orthorhombic CsCu3Er2Se5 (Cmcm, No. 63)
functional: HSEsol
remark: 4f moments left out
net magnetization: 0.00 μB/atom

tetragonal MgTe5Zn4 (I-4m2, No. 119)
functional: r²SCAN+rVV10
bulk modulus K: 49 GPa

Sc4Zn (C2/m)
functional: r²SCAN
formation enthalpy: -0.13 eV/atom

PrThPd6 (Fm-3m)
functional: r²SCAN, from the optical spectrum
ωp,intra: 4.28 eV